DFT results

DFT (PBEsol) run on Sc3GaAl2N6 (No. 164) finished: isotropically averaged refractive index n(λ → ∞) = 2.882
DFT (PBEsol) run on VB2 (R-3m), -0.8% uniaxial strain along [0001] finished: mean density of states in a window of roughly ±0.2 eV centred on E_F = 0.186 states/eV per atom, strain energy = 1.005 meV/atom, stress along the uniaxial loading direction (positive for tension) = -4.993 GPa
GW (G₀W₀@r2SCAN) run on Na2CdOTe (No. 123) (remark: doubtful) finished: energy at which optical absorption first reaches 10 per micrometre = 2.199 eV, power reflection coefficient at 589 nm = 22.81 %, n(589 nm) = 2.751, extinction coefficient at 589 nm = 0.430, n(193 nm) = 2.098, extinction coefficient at 193 nm = 1.715
r2SCAN meta-GGA run on Au2Sc2SeS3 (No. 8) (remark: without LO-TO splitting) finished: top zone-centre optical mode = 352 cm^-1
r2SCAN meta-GGA run on CaPbHf2O6 (No. 44) (remark: doubtful: two programs disagree under PBEsol) finished: softest optical mode frequency at q = 0 (negative if unstable) = -39.56 cm^-1
DFT (PBEsol) run on PdAg5 (No. 65), +2.4% equibiaxial strain in (100), other strain components zero (remark: without LO-TO splitting) finished: top zone-centre optical mode = 163 cm^-1
HSE06 hybrid DFT run on InAl3P2Sb2 (Cm), +2% biaxial strain in the (001) plane (remark: without LO-TO splitting) finished: top zone-centre optical mode = 411 cm^-1
rVV10 run on PbHgBr2I2 (No. 12) finished: CBM effective mass = 0.24 mₑ
DFT (PBEsol) run on HfRuIrAl (F-43m), +2% uniaxial strain along [111], other dimensions held (remark: without LO-TO splitting) finished: top zone-centre optical mode = 279 cm^-1
DFT (PBEsol) run on LiScAlBiO6 (No. 146) finished: bulk modulus B = 135 GPa
r2SCAN meta-GGA run on Ca2Cu4Se3S (No. 8) finished: CBM effective mass = 0.17 mₑ
PET-OMat-S+D3(BJ) (machine-learned potential) run on BeHgSn2As4 (No. 82) finished: VRH shear modulus G = 27.75 GPa, isotropic Young's modulus in the Voigt–Reuss–Hill (VRH) scheme = 72.20 GPa, C11 = 82.73 GPa, C12 = 50.70 GPa, C13 = 47.46 GPa, C33 = 87.69 GPa